Calculated properties

r2SCAN meta-GGA gives monoclinic Hf$_{4}$Mn$_{3}$Co$_{2}$Ga$_{3}$ in C2/m a lead of the lowest order, collinear or not, over parallel spins of 52 meV per magnetic atom.
r²SCAN+U predicts that tetragonal CuBeO$_{2}$ in P4$_{2}$/mmc has a lead of the lowest order, collinear or not, over parallel spins of 11 meV per magnetic atom.
r²SCAN+U predicts that tetragonal ferric antimonate (FeSbO$_{4}$) in I4$_{1}$md has a lead of the lowest order, collinear or not, over parallel spins of 102 meV per magnetic atom.
r2SCAN meta-GGA predicts that Mn3Ga in Pm-3m has a lead of the lowest order, collinear or not, over parallel spins of 159 meV per magnetic atom.
r²SCAN+rVV10 predicts that monoclinic Bi$_{14}$Fe$_{12}$MoO$_{42}$ in C2 has a lead of the lowest order, collinear or not, over parallel spins of 223 meV per magnetic atom.
r2SCAN meta-GGA predicts that cubic KSr$_{3}$AlTiRu$_{2}$O$_{12}$ in Fd-3m has a lead of the lowest order, collinear or not, over parallel spins of 108 meV per magnetic atom.